With DFT (r2SCAN), we obtain for an O atom (bonded to 1 In, 1 Ga and 1 Zn at 1.81 to 2.07 Å) in amorphous InGaZnO4 of low density (5.24 g/cm³) (defect-free, quenched sample 1) (remark: such values missed their lab check; a learned potential made the glass) a quadrupole coupling C_Q of ¹⁷O of 4.75 MHz and a field-gradient asymmetry η of 0.42.